First-principles data

Q: What does r2SCAN give for a (010)-oriented surface of Ni$_5$MgP$_2$ (Immm, no. 71) (d$_{slab}$ = 12.7 Å)?
A: The D(E) averaged from about 0.2 eV below to about 0.2 eV above E$_F$ is 0.585 states/eV per atom.